{"compound": "short-circuited capacitor of tetragonal P4mm PbTiO3(001) with VN(001) electrodes", "system": "17 cation planes thick, ending in TiO2, rock-salt VN strained to fit the film, abrupt single-domain model, at the interface that the polarization points toward", "method": "r2SCAN+rVV10", "remark": "not checked against measurements; the electrode is strained by up to 5.3%", "interfacial Ti–V contact density (Ti in the film, V in the electrode) [per nm²]": 26.6, "min. contact length (film Ti to electrode V) [Å]": 2.74, "average Ti–V contact length (Ti in the film, V in the electrode) [Å]": 2.74}